Simulation summary

| formula | space group | case | functional | result |
|---|---|---|---|---|
| Zr6FeZn5 | Immm | - | GAM | net magnetic moment μ 0.05 Bohr magnetons per atom |
| CuAgIrBr6 | R3 | -1.2% biaxial strain in the (0001) plane | rVV10 | atomic volume 25.3 Å^3/atom |
| NbW3Mo | Fmm2 | +2% uniaxial strain along [010] | MACE-MPA-0 (machine-learned potential) | atomic volume 16.5 Å^3/atom |
| Ni5In2 | Cccm | +1.5% biaxial strain in the (001) plane | PET-OMat-S (machine-learned potential) | strain energy per atom 4.140 meV atom⁻¹; mean in-plane stress σ∥ (positive = tensile) 3.205 GPa |
| La2HfRh4Si3 | P-4m2 | - | DFT-r2SCAN | crystallographic density Dx 8.580 g cm⁻³; nearest-neighbor distance averaged over all atoms 2.630 Å; a-axis lattice constant 4.164 Å; length of lattice vector c 10.63 Å; average distance from the Si site to its first coordination shell 2.490 Å |
| KLiCrO4 | I-4 | ε_biax = -1% in the (001) plane | DFT-HSE06 | a-axis lattice constant 5.501 Å; length of lattice vector c 8.116 Å; crystallographic density Dx 2.191 g cm⁻³; nearest-neighbor distance averaged over all atoms 1.837 Å; shortest O–X distance (X in the first shell) 1.629 Å; maximum first-shell O–neighbour separation r_max 1.629 Å |
| BaSr3Pd | I4mm | - | DFT-HSE06 | density of states N(E) averaged over approximately EF ± 0.2 eV 0.625 states/eV per atom; GH 9.66 GPa; aggregate Young's modulus Y (VRH) 23.62 GPa; elastic stiffness coefficient c11 31.36 GPa; elastic stiffness coefficient c12 9.53 GPa; elastic stiffness coefficient c13 7.13 GPa |
| ordered Sn0.5Ge0.5Se | Pmn2_1 | under uniaxial strain of +1% in the [100] direction | DFT-HSE06 | calculated band gap Eg 1.08 eV |